Compound  Space group  Case  Theory  Remark  Defect formation energy E^f for a mid-gap Fermi level [eV]  Thermodynamically stable charge state at E_F = E_VBM + E_g/2 [e]  Formation energy (charge +3, Fermi level at VBM) [eV]  Formation energy (charge +2, Fermi level at VBM) [eV]  Formation energy (charge +1, Fermi level at VBM) [eV]
zinc-blende InP  F-43m  interstitial Al, with the pure elements as reservoirs  HSE  a lower state may be missing; not checked against measurements  1.79  3  -0.33  0.45  1.61